Calculated properties

We ran DD-r2SCAN on substitutional Mg on the In site (MgIn) in cubic indium oxide (6-coordinate In site, mean In–O bond length 2.19 Å, spin-only moments 2 μB (charge +1) and 1 μB (charge 0)) (remark: the same atoms are lower as another defect; such values missed their lab check) and found that its effective phonon energy (charge +1, along the +1/0 configuration coordinate) is 25 meV, its relaxation energy (charge 0, from the geometry of charge +1) is 1.38 eV, its Huang Rhys factor (charge 0, from the geometry of charge +1) is 43, its effective phonon energy (charge 0, along the +1/0 configuration coordinate) is 29 meV and its emission width at 0 K (electron capture at charge +1) is 0.41 eV.
We ran DD-PBE0 on HSE06 geometries on substitutional Pd on the Hf site (PdHf) in monoclinic hafnium oxide (charge -3, spin 1/2, about C1 symmetry, nucleus: Hf with 7 O at 1.95 to 2.29 Å, 3.67 Å from the atom with the most spin) and found that its net spin on the atom (in its Voronoi cell) is 0.007 electrons.
When the reaction La-O + NH3 → La-NH2 + H-O of one molecule with one La-O bond in a-La2Si2O7 (one bond selected for low ETS, r = 2.36 Å, CN(attacked La) = 7 O, CN(leaving O) = 3 La, θ(La–O–La) = 109° and 110° relative to the bond) is calculated with PBE0-D3(BJ) on r2SCAN+rVV10 geometries (remark: not checked against measurements; a learned potential made the glass; other bonds change too; the search is unsure in glasses with a metal), the energy of the molecule beside the bond before it reacts (relative to the free gas and the empty glass) is -0.03 eV.
When a pair made of Li in an interstitial position and substitutional Mg on the Si site (Li(i)–Mg(Si)) in low quartz (silica) (charge +1, spin 1, about C2 symmetry, nucleus: Si with 4 O at 1.59 to 1.68 Å, 1.68 Å from the atom with the most spin, mean of 2 alike) is calculated with HSE06 (remark: the ground state is unsure; the isotropic part lacks core polarization), the principal ²⁹Si hyperfine value (smallest in size) is 15.8 MHz, the principal ²⁹Si hyperfine value (middle in size) is 16.9 MHz and the principal ²⁹Si hyperfine value (largest in size) is 17.5 MHz.
We ran r2SCAN on substitutional B on the As site (BAs) in cubic aluminum arsenide (charge-neutral, N↑ − N↓ = 2) (remark: rough, as its electronic state depends on the k-points) and found that its displacement of B from the lattice site is 0.08 Å.
When an O atom (bonded to 2 Si at 1.64 to 1.66 Å with an angle of 137°; 1.7 Å from the defect's centre; 1.9 Å into the amorphous SiO2 from the interface) at a Si dangling bond (backed by two O and one Si) (charge 0; spin moment 1 μB; 1.4 Å into the amorphous SiO2 from the interface) in a stack of SiO2 on Si(111) is calculated with HSE06 ΔSCF (remark: atoms' shifts narrowly missed their lab check; one small model of the interface; the mean of any spin-split line), the core-level O 1s binding-energy shift (relative to the same atom without the defect) is -0.17 eV.
We ran HSE06 + one-dimensional multiphonon theory on substitutional Ag on the Hf site (AgHf) in HfZrO4 (HZO) (space group #7) (μ_tot(q = -2) = 1 μB, μ_tot(q = -3) = 0 μB) (remark: the host also self-traps holes; other routes probably dominate; depends on where the coupling is taken; such values missed their lab check badly, and real capture can be far faster) and found that its direct multiphonon capture cross-section at 300 K (hole capture at charge -3) is 3.2e-21 cm², its direct multiphonon capture cross-section at 150 K (hole capture at charge -3) is 8e-22 cm², its direct multiphonon capture cross-section at 450 K (hole capture at charge -3) is 2.3e-20 cm², its direct multiphonon capture coefficient at 300 K (hole capture at charge -3) is 2.4e-14 cm³/s and its activation energy of the capture cross-section near 300 K (hole capture at charge -3) is 0.10 eV.
We ran RPBE on r2SCAN geometries on Bi migration by the vacancy mechanism in TiTaN2 (space group I41/amd) (an ordered alloy, on N's site, paired with a vacancy of N) (remark: not checked against measurements; activation energies built on it missed their lab check) and found that its migration barrier (along [010]) is 2.49 eV, its upper bound on the migration barrier (in all three dimensions) is 2.60 eV and its top of the highest hop in which the guest moves (above the lowest guest-vacancy pair) is 1.38 eV.
When a Ga atom (bonded to 4 O; 2.79 Å from the defect) at an O vacancy holding two H (charge +2; as one H on metal and a hydroxyl; the missing O was bonded to 3 In and 1 Zn; nearest metals In at 2.1 Å, In at 2.3 Å, Zn at 2.3 Å, In at 2.6 Å and Ga at 3.3 Å) in amorphous In-Ga-Zn-O (In:Ga:Zn = 4:1:1) is calculated with r2SCAN (remark: such values missed their lab check; a learned potential made the glass), the quadrupole coupling C_Q of ⁷¹Ga is -20.0 MHz and the field-gradient asymmetry η is 0.87.
We ran PBE0-D3(BJ)/SMD//B3LYP-D4 on the aqueous cleavage of the Ge-Ge bond of GeH2(GeH3)-GeH3 (a cluster model of germanium) by F⁻ (1 further explicit water, etchant at 1 mol/L, direct path with no adduct) (remark: this method missed its lab check; no saddle was found, so a constrained structure stands in for it; in ωB97M-V/SMD it lies below a neighboring minimum, so is no barrier from that side; with so few waters the separated reactants lie too high, so the etchant seems too reactive) and found that its Gibbs energy of the first transition state relative to the separated reactants (Ge-F forms and Ge-Ge breaks, 25 °C) is 102.2 kJ/mol.
When an ordered monolayer of the carboxylic acid C7H6O2 (R-COOH → RCOO* + ½ H2, R = phenyl) on bare Pt(111) (3.75 molecules per nm², 1 per cell) is calculated with r2SCAN+rVV10 on rev-vdW-DF2 geometries (remark: this kind of calculation missed its lab check; such changes were mostly too negative), the change in work function on coating is -2.10 eV.
When an H atom (neighbours In at 1.85 Å (which has 4 O), In at 1.91 Å (4 O); nearest O at 2.48 and 2.73 Å; H at 2.15 Å) at an O vacancy holding two H (charge 0; as two H on metals; the missing O was bonded to 1 In and 2 Ga; nearest metals Ga at 2.0 Å, In at 2.1 Å, Ga at 2.5 Å, In at 3.0 Å and Ga at 3.4 Å) in amorphous In-Ga-Zn-O (In:Ga:Zn = 2:3:1) is calculated with LAK on r2SCAN geometries (remark: such values missed their lab check, which had only other elements; a learned potential made the glass), the quadrupole coupling C_Q of ²H is 0.051 MHz and the field-gradient asymmetry η is 0.60.
We ran LAK on r2SCAN geometries on an O atom (neighbours Ga at 1.93 Å (which has 4 O), Ga at 1.94 Å (4 O), In at 2.33 Å (5 O), In at 2.41 Å (5 O); 2.8 Å from the defect) at an O vacancy (charge +2; the missing O was bonded to 3 Ga; nearest metals Ga at 1.7 Å, Ga at 2.3 Å, Ga at 2.3 Å, Ga at 3.4 Å and Ga at 3.6 Å) in amorphous In-Ga-Zn oxide (In:Ga:Zn = 1:4:1) (remark: such values missed their lab check; a learned potential made the glass; the sign means little, as η is near 1) and found that its quadrupole coupling C_Q of ¹⁷O is -2.03 MHz and its field-gradient asymmetry η is 0.84.
When an excess helium atom in a-Ti35Al15N50 (in one cell, at the highest saddle of the easiest endless path, with nearby atoms N 1.95, N 2.04, Ti 2.18, Ti 2.27, Ti 2.60 Å away, without zero-point energy) is calculated with r2SCAN (remark: not checked against measurements; the glass itself settled at a site, which makes this unsure; for H in metallic glasses such barriers are mostly above the measured ones; a learned potential made the glass), the activation energy of diffusion is 2.00 eV.
When a near-interface Si dangling bond backed by three O, SiO2 on Si0.75Ge0.25(110) strained to Si (4.3 Å into the amorphous SiO2 from interface 2, total charge 0, reaction: Si-H + NH3 → Si-NH2 + H2) is calculated with RPBE (remark: one path at one site in one model; an end point may not be fully relaxed; may include a change elsewhere in the stack; more than one step, with one saddle converged; not checked against measurements), the energy of the transition state relative to the neutral passivated site alone and NH3 in the gas is 2.27 eV.
We ran rev-vdW-DF2 on SiF4 adsorbed on CsCl-type RuSi(110), Ru/Si termination, Si precoverage 14.4 nm⁻² (surface cell area 0.97 nm²) and found that its F-Si bond length within the adsorbate is 1.57 Å.
When a cluster of 3 Ni atoms on Mo(110) precovered with 0.5 ML of O at threefold sites in a (2×1) pattern (putative ground state, reactive adsorption included) is calculated with r2SCAN+rVV10 (remark: this method missed its lab check; it reacts with the surface, and a lower structure may well be missing), the binding energy per atom against isolated adatoms (positive if bound) is 0.42 eV, the energy per atom relative to the bulk metal is 0.82 eV and the binding energy per atom against free atoms (positive if bound) is 4.03 eV.
When ZnS (phase not stated) is measured, the defect level above the valence band is 720 meV (for Ag, acceptor). When substitutional Ag on the Zn site (AgZn) in cubic zinc sulfide is calculated with HSE06 (remark: a charge may not be stable; less sure for a partly filled d or f shell; a lower state may be missing; the host's gap may be too narrow), the transition level above valence band (+1/0) is 0.09 eV, the transition level below conduction band (+1/0) is 3.29 eV, the transition level above valence band (0/-1) is 0.67 eV and the transition level below conduction band (0/-1) is 2.71 eV.
When the reaction HCl* + O* → OH* + Cl* on Al/Cu-terminated θ-CuAl2(101) is calculated with harmonic transition-state theory on optB88-vdW//rev-vdW-DF2 (remark: the same calculation in rev-vdW-DF2 missed its lab check on barriers), the log10 of the forward rate constant in s⁻¹ (200 °C, per site at unit coverages) is 10.6, the log10 of the forward rate constant in s⁻¹ (300 °C, per site at unit coverages) is 10.7, the log10 of the forward rate constant in s⁻¹ (400 °C, per site at unit coverages) is 10.8 and the log10 of the backward rate constant in s⁻¹ (300 °C, per site at unit coverages) is 5.9.
When polar orthorhombic (Pca21) HfO2 with Er on 6.25% of the cation sites and compensating vacancies on 1.56% of the O sites ((001) film at -2% biaxial strain, one quasi-random Hf30Er2O63 cell, lowest unconstrained path found for polarization reversal in 32 formula units) is calculated with r2SCAN (remark: not checked against measurements; the path passes a structure below both polar states), the switching barrier is 29.2 meV per formula unit.
When N on O's site next to Si on Al's site in α-Al2O3 (space group R-3c) (in its lowest form at each charge) is calculated with r2SCAN (remark: not checked against measurements), the lowest principal value of the elastic dipole (positive if it expands the crystal) (charge -2, Fermi level at the valence band top) is 5.1 eV, the middle principal value of the elastic dipole (positive if it expands the crystal) (charge -2, Fermi level at the valence band top) is 26.6 eV and the highest principal value of the elastic dipole (positive if it expands the crystal) (charge -2, Fermi level at the valence band top) is 28.6 eV.
We ran a mean-field microkinetic model on r2SCAN+rVV10//rev-vdW-DF2 (worse than guessing on published processes) on thermal ALD of Cu on Cu(111) from Cu(hfac)(cod), then O2, then NH3 (doses: 10 Pa for 2 s then 100 Pa for 10 s then 100 Pa for 10 s, with 5 s purges, cod: 1,5-cyclooctadiene, hfac: hexafluoroacetylacetonate) (remark: this model missed its lab check; the precursor already loosens a ligand as it lands; the model has no sink for the precursor's carbon, so any that stays limits growth; saturation is unsure, as dense layers rebuild the surface; self-limited growth) and found that its net Cu growth per cycle (400 °C) is 1.4 atoms/nm².
When the band of the rock of CH3 bonded to N (the 3rd highest in wavenumber of 3 such; one mode per cell) at the reacting site after the step SiMe3* → SiMe2* + Me* (earlier: SiMe3(NMe2) dissociates at its bond to NMe2) on bare Al(111) (1.1 nm² cell) is calculated with r2SCAN+rVV10 (remark: such values missed their lab check in r2SCAN+rVV10; the product may have lower forms), the harmonic wavenumber is 1103 cm-1 and the harmonic wavenumber with D in place of H is 843 cm-1.
We ran r2SCAN on an O atom (bonded to 3 Ga at 1.84 to 2.03 Å) in amorphous Ga-Zn-O with Ga:Zn = 1:2 (defect-free, melt-quenched sample 4) (remark: such values missed their lab check; a learned potential made the glass) and found that its quadrupole coupling C_Q of ¹⁷O is 4.86 MHz and its field-gradient asymmetry η is 0.04.
When the band of the Ga-O stretch of OH bonded to Ga (one mode per cell) at the reacting site after the step O-H* + SiMe3(NMe2) → O-SiMe3* + HNMe2 on amorphous InGaZnO4 with 6.9 OH/nm² (cell area 1.2 nm²) is calculated with r2SCAN+rVV10 (remark: one small patch, and a learned potential made the glass; the product may have lower forms), the mean length of the stretching bonds is 1.825 Å and the Cartesian force constant between the bond's two atoms (along the bond) is 16.3 eV/Å².
We ran PBEsol on AlN:Li,P (16.7 and 16.7 cat%, respectively), layered hexagonal structure with the layers fixed flat (cell and ions relaxed to zero stress, single Al32Li8P8N48 SQS cell) (remark: not checked against measurements) and found that its energy relative to the wurtzite phase is 168.1 meV per formula unit.
We ran optB86b-vdW on r2SCAN geometries on dissolved Ir in TiSi2 (space group Cmcm) (rich limits set by the pure elements or spontaneous vacancies, ignoring other compounds) (remark: the same calculation in r2SCAN missed its lab check) and found that its equilibrium activation energy of diffusion by Ti vacancies, from its most stable site (Ti-rich) is 10.24 eV, its equilibrium activation energy of diffusion by Si vacancies, from its most stable site (Ti-rich) is 1.32 eV, its equilibrium activation energy of diffusion by Ti vacancies, from its most stable site (Si-rich) is 6.00 eV and its equilibrium activation energy of diffusion by Si vacancies, from its most stable site (Si-rich) is 2.16 eV.
We ran HSE06 on C_O-H complex near the a-Al2O3/a-InGaZn4O7 interface (d_int = 1.9 Å (in a-InGaZn4O7, from interface #1)) (remark: one site in one model; the passivant doesn't stay bonded at the defect; this method missed its lab check) and found that its isotropic C-13 hyperfine coupling of the atom with the most spin (charge state 0) is 68.4 MHz.
When Br transfer to the surface (MoO2Br2* → MoO2Br* + Br*) on the Si-terminated (112) slab of tetragonal MoSi2 with a preadsorbed H layer of 7.3 atoms nm⁻² (surface cell area 1.24 nm²) is calculated with harmonic transition-state theory on optB88-vdW//rev-vdW-DF2 (remark: the same calculation in rev-vdW-DF2 missed its lab check on clean surfaces' barriers; the saddle has no imaginary mode on a rigid slab; the surface itself rearranges; the layer rearranges into a higher form than its reference, and a lower one may exist; may be too fast, as any rise to the separated fragments isn't counted), the log10 of the reaction probability per collision from the gas (300 °C, if the layer doesn't block it) is 0.0.
When substitutional W on the Al site (WAl) in 2H-aluminum nitride (charge state +2, 1 unpaired electron, free-carrier scattering neglected, defect concentration 1×10²⁰ cm⁻³, directionally averaged) is calculated with PBEsol (partly with r2SCAN force constants) + T-matrix and Boltzmann transport (remark: the same calculation in r2SCAN missed its lab check on dopants that give free carriers; the defect's scattering is probably a little low; leaves out scattering by the defect's spin or reorientation; from a small supercell, whose images affect the defect strongly; the force constants are rough; sensitive to a small gap between the defect's levels), the lattice thermal conductivity at 300 K (free paths limited by boundaries to 20 nm) is 25.3 W/(m K), the lattice thermal conductivity at 300 K (free paths limited by boundaries to 100 nm) is 46.5 W/(m K) and the lattice thermal conductivity at 300 K (free paths limited by boundaries to 1000 nm) is 63.4 W/(m K).
When substitutional P on a threefold-coordinated Ge site with three Ge neighbors near the HfO2/Ge(001) interface (in the germanium layer, 0.6 Å away from interface 2 with HfO2, bottom (001) face) is calculated with HISS (remark: one site in one model; shallow levels aren't counted; includes a wider rearrangement of the stack), the stable charge across the gap of Ge is 0.00 e.
We ran PBEsol on Al substituting for Ru at the Σ3 (112)[1-10] symmetric tilt grain boundary in CsCl-type RuAl (1.15 solute atoms per nm²) (remark: not checked against measurements) and found that its segregation energy from the same sort of site in bulk RuAl (negative if bound) (most stable site) is -0.56 eV.